First-principles data

FeYLa2Sr (P4/mmm, no. 123) was studied in r2SCAN, where its quadrupole coupling size (La) equals 14.7 MHz, its highest NQR line (La) equals 2.87 MHz, its field gradient Vzz (Y) equals -12.5 ×10²¹ V/m², its field gradient's asymmetry (Y) equals 0.00, its field gradient Vzz (Fe) equals -2.46 ×10²¹ V/m² and its field gradient's asymmetry (Fe) equals 0.00.